zinc blende AlAs, interstitial copper (Cu<sub>i</sub>), charge +1, no free-carrier scattering by HSE06 (partly with r2SCAN force constants) + T-matrix and Boltzmann transport (remark: the same calculation in r2SCAN missed its lab check on dopants that give free carriers; the defect's scattering is probably a little low) => lattice thermal conductivity at 300 K (1e17 defects/cm³) 99.6 W/(m K), lattice thermal conductivity at 300 K (1e18 defects/cm³) 95.3 W/(m K), lattice thermal conductivity at 300 K (1e19 defects/cm³) 73.7 W/(m K), lattice thermal conductivity at 300 K (1e20 defects/cm³) 34.1 W/(m K), lattice thermal conductivity at 300 K (1e21 defects/cm³) 13.1 W/(m K)
bixbyite In2O3 (Ia-3), C on In's site, C2-symmetric In site, charge +1, C relaxed off the site, like an interstitial beside a vacancy, no free-carrier scattering, 1e20 defects/cm³ by HSE06 (partly with r2SCAN force constants) + T-matrix and Boltzmann transport (remark: the same calculation in r2SCAN missed its lab check on dopants that give free carriers; the defect's scattering is probably a little low; rough, as an atom is too loosely held to be harmonic) => lattice thermal conductivity at 300 K (free paths limited by boundaries to 20 nm) 2.98 W/(m K), lattice thermal conductivity at 300 K (free paths limited by boundaries to 100 nm) 4.34 W/(m K), lattice thermal conductivity at 300 K (free paths limited by boundaries to 1000 nm) 6.78 W/(m K)
cubic BAs, chlorine atom occupying an arsenic lattice site (ClAs), neutral, 2 unpaired electrons by r2SCAN + T-matrix and Boltzmann transport (remark: this method missed its lab check; leaves out scattering by the defect's spin or reorientation) => lattice thermal conductivity at 300 K (1e17 defects/cm³) 1420 W/(m K), lattice thermal conductivity at 300 K (1e18 defects/cm³) 1190 W/(m K), lattice thermal conductivity at 300 K (1e19 defects/cm³) 512 W/(m K), lattice thermal conductivity at 300 K (1e20 defects/cm³) 133 W/(m K), lattice thermal conductivity at 300 K (1e21 defects/cm³) 43.6 W/(m K)
zinc blende InP, hydrogen atom occupying a phosphorus lattice site (HP), neutral, H relaxed off the site, like an interstitial beside a vacancy, 1e20 defects/cm³ by r2SCAN + T-matrix and Boltzmann transport (remark: this method missed its lab check) => lattice thermal conductivity at 300 K (free paths limited by boundaries to 20 nm) 3.23 W/(m K), lattice thermal conductivity at 300 K (free paths limited by boundaries to 100 nm) 5.84 W/(m K), lattice thermal conductivity at 300 K (free paths limited by boundaries to 1000 nm) 9.69 W/(m K)